Computed values

With PBEsol, we obtain for V(C)⁰ (next to 2 Si and 2 Ta) in TaSiC₂ (P4̄m2, no. 115) (relative to the pure elements, supercell of 32 atoms) an E_f of 1.66 eV.